DFT results

- TiPtS4 [P2/m]: PBE+D3(BJ) volume 18.2 Å³ per atom
- scandium orthoniobate [P-4m2]: GGA-PBE hole mass (harmonic mean over directions) 1.291 m_e
- Ga5AlN6 [R3]: GFN1-xTB (tight binding) elastic constant C44 41.69 GPa, Poisson's ratio (Hill average) 0.274, Vickers hardness (empirical estimate) 7.852 GPa, longitudinal speed of sound in a polycrystal 5.808 km/s, transverse speed of sound in a polycrystal 3.241 km/s, elastic Debye temperature 458.7 K
- Ba2SrHf3O9 [P-3m1]: HSE06@PBE computed smallest direct gap 5.598 eV
- TiSiO4 [F-43m]: HSE computed band gap 5.78 eV
- InAlAsN [Pmm2], -0.75% biaxial strain in the (001) plane: GGA-PBE computed band gap 0.00 eV
- Zn4GeSi3N8 [P-4], +0.8% biaxial strain in the (110) plane: DFT-LDA mean electron mass 0.31 electron masses
- TaNBr [P3m1], at 1.5 GPa: DFT-LDA density of states within about 0.4 eV of the Fermi level 0.415 states/eV per atom
- Sc2In2GaN5 [R3m], +0.5% biaxial strain in the (0001) plane: GGA-PBEsol strain normal to the (0001) plane -0.253 %
- Cu2HgSiTe4 [Aem2]: r2SCAN+D3(BJ) (remark: doubtful: it includes the strain energy of another functional's geometry) energy relative to the I-42m order 24.13 meV/atom
- In2GaP2As [P3m1]: r²SCAN (remark: doubtful: it includes the strain energy of another functional's geometry) energy of formation -0.39 eV per atom
- L12 Pt3Sn, -2.25% biaxial strain in the (110) plane, other dimensions held: GGA-PBEsol (remark: without LO-TO splitting) top optical phonon 200 cm⁻¹
- Ru2PdNiSi4 [Pm]: GGA-PBE volume 13.7 Å³ per atom
- silver(I) metaphosphate [R3m]: DFT-LDA hole mass (harmonic mean over directions) 2.541 m_e
- Sc3InAl2N6 [Cm]: HSEsol computed smallest direct gap 2.276 eV
- Cd5ZnS3Se3 [P3m1], +1% biaxial strain in the (0001) plane: PET-OMat-S (machine-learned potential) energy relative to the unstrained cell 1.342 meV/atom, mean in-plane stress, positive in tension 0.792 GPa